Simulation summary

We ran r2SCAN on the V_{O}^{×} defect in orthorhombic Lu2W3O12 (O-rich) and found that its defect formation enthalpy ΔH_f is 5.5 eV. When the V_{Cu}^{×} defect in CuAu-type CuInTe2 (Cu-rich) is calculated with r2SCAN+rVV10, the defect formation enthalpy ΔH_f is 0.2 eV. We ran r2SCAN on the V_{Ba}^{×} defect in orthorhombic barium platinum arsenide Ba3Pt4As4 (Immm) (Ba-rich) and found that its defect formation enthalpy ΔH_f is 4.3 eV. When a neutral Se vacancy in Tl2PbHfSe4 (C2/c) (Se-rich) is calculated with r2SCAN+rVV10, the defect formation enthalpy ΔH_f is 3.1 eV. When the V_{La}^{×} defect in monoclinic Ca4LaO(BO3)3 (Cm) (La-rich) is calculated with r2SCAN, the defect formation enthalpy ΔH_f is 13.0 eV. When a neutral N vacancy in Sr2TaN3 (C2/c) (N-rich) is calculated with r2SCAN, the defect formation enthalpy ΔH_f is 3.8 eV. When the V_{Cu}^{×} defect in tetragonal Cu2MgSiS4 (I-42m) (Cu-rich) is calculated with r2SCAN, the defect formation enthalpy ΔH_f is 0.7 eV. We ran r2SCAN on the V_{C}^{×} defect in rhombohedral zirconium niobium carbide Zr3NbC4 (R-3m) (C-rich) and found that its defect formation enthalpy ΔH_f is 0.5 eV. When the V_{Sn}^{×} defect in orthorhombic Ho-Pd-Sn compound HoPdSn (Pnma) (Sn-rich) is calculated with r2SCAN, the defect formation enthalpy ΔH_f is 2.7 eV. When a neutral Bi vacancy in Au2Bi (Fd-3m) (Bi-rich) is calculated with r2SCAN+rVV10, the defect formation enthalpy ΔH_f is 0.9 eV. When a neutral V vacancy in alpha-Mg2V2O7 (P21/c) (V-rich) is calculated with r2SCAN, the defect formation enthalpy ΔH_f is 11.3 eV. We ran r2SCAN+rVV10 on the V_{In}^{×} defect in orthorhombic Ba-In-Bi compound BaInBi (Pnma) (In-rich) and found that its defect formation enthalpy ΔH_f is 0.9 eV. When the V_{O}^{×} defect in orthorhombic Ca2BiO2(AsO4) (Cmc21) (O-rich) is calculated with r2SCANh, the defect formation enthalpy ΔH_f is 3.0 eV. When a neutral Ga vacancy in La3GaSe2 (Fddd) (Ga-rich) is calculated with r2SCAN+rVV10, the defect formation enthalpy ΔH_f is 1.5 eV. When the V_{O}^{×} defect in monoclinic indium iridium oxide InIrO4 (P21/c) (O-rich) is calculated with r2SCAN, the defect formation enthalpy ΔH_f is 2.8 eV. When the V_{Te}^{×} defect in tetragonal thallium silver aluminum telluride TlAg2AlTe4 (I-4) (Te-rich) is calculated with r2SCAN+rVV10, the defect formation enthalpy ΔH_f is 1.7 eV.